Calculated properties

compound  space group  method  formation energy [eV/atom]  expt.
GaPO4  I-4  r2SCAN0  -2.4  GaPO4 (trigonal, P3121): formation enthalpy -1413 kJ/mol, or -2.441 eV/atom
CsKTe3  Pmmm  PBE  -0.7  -
Cs6RbPdTe2  P-1  PBE  -0.6  -
ZrVF6  Fm-3m  PBE  -3.3  -